With GW (G0W0@PBE), we obtain for ScGaN2 in P-4m2 a calculated bandgap energy of 2.95 eV.
With PBE, we obtain for InP (indium phosphide) (uniaxial strain ε = -1.2% along [110]) a calculated bandgap energy of 0.41 eV. Measurements on unstrained InP (sphalerite, F-43m) find a band gap of 1.35 eV (at Γ).
Calculations on potassium nitrate-III with GW (G0W0@PBE) yield a calculated bandgap energy of 7.16 eV.
Calculations on cubic calcium fluoride with HSE06 yield a calculated bandgap energy of 9.49 eV. Experiment gives it a band gap of 12.2 eV.